CaPbF6 (R-3) was studied in r2SCAN meta-GGA, where its average electron effective mass equals 0.67 m₀.
Within r2SCAN meta-GGA, monoclinic Ba2Sb2O2Te3 (C2/m, #12) (remark: doubtful) is found to have an average electron effective mass of 0.26 m₀.
orthorhombic Cd3Be2STe4 (Imm2, #44) was studied in r2SCAN meta-GGA, where its average electron effective mass equals 0.16 m₀.
Within rSCAN, SrPdH2 (R-3m) is found to have an average electron effective mass of 0.27 m₀.
Within r2SCAN meta-GGA, tetragonal ZnBeGe2Sb4 (I-4, #82) (remark: doubtful) is found to have an average electron effective mass of 0.18 m₀.
Within DFT-LDA, tetragonal KN3 (P4/mmm, #123) is found to have an average electron effective mass of 0.65 m₀.
Within rMS-RPBEl, cubic AlInTlAgF6 (F-43m, #216) is found to have an average electron effective mass of 0.61 m₀.
Within DFT (PBEsol), tetragonal Cu2SrSiS4 (I-42m, #121) (remark: doubtful) is found to have an average electron effective mass of 0.50 m₀.
tetragonal Al2MgTe4 (I-4, #82) was studied in DFT (PBEsol) (remark: doubtful), where its average electron effective mass equals 0.41 m₀.
KNaCdSe2 (I-4m2) was studied in SCAN+rVV10, where its average electron effective mass equals 0.19 m₀.
Within r2SCAN meta-GGA, monoclinic Pb3Sr2BaSe4S2 (C2, #5) is found to have an average electron effective mass of 0.27 m₀.
Within mTASK, monoclinic KCsC8N6 (Cm, #8) (remark: doubtful) is found to have an average electron effective mass of 5.25 m₀.
Ga2Al3As5 (Cm) was studied in HSE03 (remark: doubtful), where its average electron effective mass equals 0.33 m₀.
Within HSE06 hybrid DFT, tetragonal VTlBa2O6 (I4/m, #87) (remark: doubtful) is found to have an average electron effective mass of 0.31 m₀.
Within SG4, tetragonal Ga4InCuSe8 (P-42m, #111) is found to have an average electron effective mass of 0.08 m₀.
SnZn3Se3Te (P3m1) was studied in HISS, where its average electron effective mass equals 0.82 m₀.
monoclinic Ga2CdBa2O6 (C2/m, #12) was studied in DFT (PBEsol), where its average electron effective mass equals 0.34 m₀.
Within PBEsol+D3(BJ), trigonal In2Mg2Se5 (P-3m1, #164) is found to have an average electron effective mass of 0.10 m₀.
rhombohedral LuK2RbBr6 (R3, #146) was studied in DFT (PBEsol), where its average electron effective mass equals 0.37 m₀.
tetragonal Ga2BaO4 (I41/a, #88) was studied in r2SCAN meta-GGA, where its average electron effective mass equals 0.33 m₀.
orthorhombic Ca4SeTe3 (Cmmm, #65) was studied in DFT (PBEsol) (remark: doubtful), where its average electron effective mass equals 0.34 m₀.
Within TASK, orthorhombic CaHAs (Pnma, #62) (remark: doubtful) is found to have an average electron effective mass of 0.82 m₀.
SrHN (I4mm) was studied in SCAN, where its average electron effective mass equals 0.32 m₀.
Within r2SCAN+D4+SOC, orthorhombic MgSiPAs (I212121, #24) is found to have an average electron effective mass of 0.34 m₀.
rhombohedral AlAuS2 (R-3m, #166) was studied in DFT-LDA, where its average electron effective mass equals 0.29 m₀.
monoclinic ScSbSe3 (P21/m, #11) was studied in r2SCAN meta-GGA, where its average electron effective mass equals 0.57 m₀.
GaBiS3 (P21/m) was studied in DFT (PBEsol), where its average electron effective mass equals 0.79 m₀.
Within r2SCAN meta-GGA, tetragonal AgYF4 (P4/mmm, #123) is found to have an average electron effective mass of 0.57 m₀.
orthorhombic CuKS (Cmcm, #63) was studied in AM05, where its average electron effective mass equals 0.51 m₀.
monoclinic Be2Ge2P3Sb (C2, #5) was studied in r2SCAN meta-GGA, where its average electron effective mass equals 0.34 m₀.
Within DFT (PBEsol), cubic ScSeCl (F-43m, #216) is found to have an average electron effective mass of 1.30 m₀.
tetragonal Ga3BN2P2 (P-4m2, #115) was studied in r2SCAN meta-GGA, where its average electron effective mass equals 0.19 m₀.